Calculated properties

r2SCAN meta-GGA gives the Rh-Zn-In compound Rh2ZnIn [P4/mmm, no. 123] a shear modulus of 81.4 GPa, a Young's modulus of 212 GPa, a Poisson ratio of 0.30, a density of 10.7 g/cm³, a hydrostatic bulk modulus of 181 GPa and a universal anisotropy index of 0.51. r²SCAN+U gives SrLaMnTaO6 [Pc] a shear modulus of 65.7 GPa, a Young's modulus of 172 GPa, a Poisson ratio of 0.31, a density of 6.99 g/cm³, a hydrostatic bulk modulus of 149 GPa and a universal anisotropy index of 0.14. r²SCAN+U gives the molybdenum oxide Mo2O5 [I-4, no. 82] a shear modulus of 55.6 GPa, a Young's modulus of 148 GPa, a Poisson ratio of 0.33, a density of 4.78 g/cm³, a hydrostatic bulk modulus of 144 GPa and a universal anisotropy index of 0.88. r2SCAN meta-GGA gives the Ca-Cu-In compound CaCu2In5 [Immm, no. 71] a shear modulus of 29.0 GPa, a Young's modulus of 75.0 GPa, a Poisson ratio of 0.29, a density of 6.90 g/cm³, a hydrostatic bulk modulus of 59.8 GPa and a universal anisotropy index of 0.21. r2SCAN meta-GGA predicts that the gadolinium rhenium boride GdReB4 [Pbam, no. 55] has a shear modulus of 203 GPa, a Young's modulus of 472 GPa, a Poisson ratio of 0.16, a density of 10.2 g/cm³, a hydrostatic bulk modulus of 234 GPa and a universal anisotropy index of 0.02. r2SCAN meta-GGA gives the lithium lead oxide Li2PbO3 [C2/c, no. 15] a shear modulus of 52.6 GPa, a Young's modulus of 132 GPa, a Poisson ratio of 0.26, a density of 6.97 g/cm³, a hydrostatic bulk modulus of 86.1 GPa and a universal anisotropy index of 1.2. r2SCAN meta-GGA predicts that ordered V2Ge0.5Si0.5C [P-6m2, no. 187] has a shear modulus of 118 GPa, a Young's modulus of 297 GPa, a Poisson ratio of 0.26, a density of 5.95 g/cm³, a hydrostatic bulk modulus of 208 GPa and a universal anisotropy index of 0.76. r2SCAN meta-GGA predicts that CaLa3Ir2 [Ibam] has a shear modulus of 12.6 GPa, a Young's modulus of 35.4 GPa, a Poisson ratio of 0.40, a density of 7.76 g/cm³, a hydrostatic bulk modulus of 61.7 GPa and a universal anisotropy index of 8.9. r²SCAN+U gives CeAgP4O12 [P21/c] a shear modulus of 29.5 GPa, a Young's modulus of 74.2 GPa, a Poisson ratio of 0.26, a density of 3.87 g/cm³, a hydrostatic bulk modulus of 49.6 GPa and a universal anisotropy index of 0.36. r2SCAN meta-GGA gives the hafnium iron germanide HfFe6Ge6 [P6/mmm, no. 191] a shear modulus of 88.4 GPa, a Young's modulus of 220 GPa, a Poisson ratio of 0.25, a density of 8.78 g/cm³, a hydrostatic bulk modulus of 145 GPa and a universal anisotropy index of 0.23. r2SCAN meta-GGA predicts that ZrTiNb4 [P2/m] has a shear modulus of 34.2 GPa, a Young's modulus of 94.8 GPa, a Poisson ratio of 0.38, a density of 7.57 g/cm³, a hydrostatic bulk modulus of 137 GPa and a universal anisotropy index of 0.82. r²SCAN+rVV10 predicts that C4H9CdCl3N2O [P21/c] has a shear modulus of 6.6 GPa, a Young's modulus of 17.4 GPa, a Poisson ratio of 0.31, a density of 2.23 g/cm³, a hydrostatic bulk modulus of 15.1 GPa and a universal anisotropy index of 1.4. r2SCAN meta-GGA gives MgSnP2O7 [P2_1/c, no. 14] a shear modulus of 36.4 GPa, a Young's modulus of 88.2 GPa, a Poisson ratio of 0.21, a density of 3.66 g/cm³, a hydrostatic bulk modulus of 49.3 GPa and a universal anisotropy index of 0.72. r²SCAN+rVV10 gives the chromium tantalum selenide CrTa4Se4 [Pbam, no. 55] a shear modulus of 23.3 GPa, a Young's modulus of 57.7 GPa, a Poisson ratio of 0.24, a density of 8.99 g/cm³, a hydrostatic bulk modulus of 23.3 GPa and a universal anisotropy index of 5.8. r2SCAN meta-GGA gives Y3Mg3IrPtCu [P-6, no. 174] a shear modulus of 26.9 GPa, a Young's modulus of 72.9 GPa, a Poisson ratio of 0.35, a density of 6.98 g/cm³, a hydrostatic bulk modulus of 83.0 GPa and a universal anisotropy index of 0.29. r2SCAN meta-GGA gives TiNbGaC [P63mc] a shear modulus of 116 GPa, a Young's modulus of 285 GPa, a Poisson ratio of 0.23, a density of 6.61 g/cm³, a hydrostatic bulk modulus of 173 GPa and a universal anisotropy index of 0.06. r2SCAN meta-GGA predicts that Zr2N2Te [P6_3/mmc, no. 194] has a shear modulus of 66.0 GPa, a Young's modulus of 171 GPa, a Poisson ratio of 0.30, a density of 6.70 g/cm³, a hydrostatic bulk modulus of 140 GPa and a universal anisotropy index of 0.12. r²SCAN+U gives CsVHP3O10 [C2/c, no. 15] a shear modulus of 34.8 GPa, a Young's modulus of 86.3 GPa, a Poisson ratio of 0.24, a density of 3.23 g/cm³, a hydrostatic bulk modulus of 48.9 GPa and a universal anisotropy index of 2.1. r²SCAN+U predicts that the strontium cobalt oxide Sr3CoO5 [I4/mcm, no. 140] has a shear modulus of 49.7 GPa, a Young's modulus of 126 GPa, a Poisson ratio of 0.26, a density of 5.06 g/cm³, a hydrostatic bulk modulus of 86.9 GPa and a universal anisotropy index of 0.20. r2SCAN meta-GGA gives the Ti-Rh-Ir-Zn compound TiRhIrZn [F-43m, no. 216] a shear modulus of 107 GPa, a Young's modulus of 278 GPa, a Poisson ratio of 0.30, a density of 12.2 g/cm³, a hydrostatic bulk modulus of 231 GPa and a universal anisotropy index of 0.21. r2SCAN meta-GGA predicts that the silver niobium sulfide Ag7NbS6 [Pc, no. 7] has a shear modulus of 10.6 GPa, a Young's modulus of 28.4 GPa, a Poisson ratio of 0.33, a density of 5.80 g/cm³, a hydrostatic bulk modulus of 28.1 GPa and a universal anisotropy index of 0.53. r2SCAN meta-GGA predicts that the Sc-Mo-Al compound ScMo2Al [P4mm, no. 99] has a shear modulus of 89.5 GPa, a Young's modulus of 222 GPa, a Poisson ratio of 0.24, a density of 6.45 g/cm³, a hydrostatic bulk modulus of 138 GPa and a universal anisotropy index of 0.45. r2SCAN meta-GGA gives the zirconium titanium nitride Zr2TiN3 [Immm, no. 71] a shear modulus of 161 GPa, a Young's modulus of 402 GPa, a Poisson ratio of 0.25, a density of 6.68 g/cm³, a hydrostatic bulk modulus of 265 GPa and a universal anisotropy index of 0.24. r2SCAN meta-GGA predicts that Ag2Zn(CO3)2 [R-3, no. 148] has a shear modulus of 20.3 GPa, a Young's modulus of 56.9 GPa, a Poisson ratio of 0.40, a density of 5.46 g/cm³, a hydrostatic bulk modulus of 94.5 GPa and a universal anisotropy index of 3.9. r2SCAN meta-GGA gives the Ta-Pt compound Ta3Pt4 [I4/mmm, no. 139] a shear modulus of 91.8 GPa, a Young's modulus of 246 GPa, a Poisson ratio of 0.34, a density of 19.1 g/cm³, a hydrostatic bulk modulus of 258 GPa and a universal anisotropy index of 2.1. r2SCAN meta-GGA gives PdCuAg4 [C2/m] a shear modulus of 32.7 GPa, a Young's modulus of 90.1 GPa, a Poisson ratio of 0.38, a density of 10.5 g/cm³, a hydrostatic bulk modulus of 122 GPa and a universal anisotropy index of 1.8. r2SCAN meta-GGA gives Th3B2C3 [P2/m, no. 10] a shear modulus of 81.2 GPa, a Young's modulus of 200 GPa, a Poisson ratio of 0.23, a density of 9.66 g/cm³, a hydrostatic bulk modulus of 122 GPa and a universal anisotropy index of 0.63. Experimentally, it has a density of 9.94 g/cm³ (from unit cell). r2SCAN meta-GGA predicts that the scandium ruthenium palladium germanide Sc3RuPd2Ge3 [Amm2, no. 38] has a shear modulus of 65.3 GPa, a Young's modulus of 169 GPa, a Poisson ratio of 0.30, a density of 7.31 g/cm³, a hydrostatic bulk modulus of 140 GPa and a universal anisotropy index of 0.31. r2SCAN meta-GGA gives Ti3SbN [Cmcm, no. 63] a shear modulus of 62.4 GPa, a Young's modulus of 165 GPa, a Poisson ratio of 0.32, a density of 6.25 g/cm³, a hydrostatic bulk modulus of 148 GPa and a universal anisotropy index of 1.1. r2SCAN meta-GGA gives the Ca-Pt-In-Sn compound CaPt2InSn [P2_1/m, no. 11] a shear modulus of 11.0 GPa, a Young's modulus of 31.9 GPa, a Poisson ratio of 0.45, a density of 9.78 g/cm³, a hydrostatic bulk modulus of 98.4 GPa and a universal anisotropy index of 2.9. r2SCAN meta-GGA gives Ba7Ru4O15Cl2 [R-3m, no. 166] a shear modulus of 28.7 GPa, a Young's modulus of 75.6 GPa, a Poisson ratio of 0.32, a density of 5.51 g/cm³, a hydrostatic bulk modulus of 68.7 GPa and a universal anisotropy index of 1.4. r2SCAN meta-GGA predicts that the V-Rh-Pt compound VRh4Pt2 [C2/m, no. 12] has a shear modulus of 140 GPa, a Young's modulus of 359 GPa, a Poisson ratio of 0.28, a density of 14.4 g/cm³, a hydrostatic bulk modulus of 275 GPa and a universal anisotropy index of 0.40.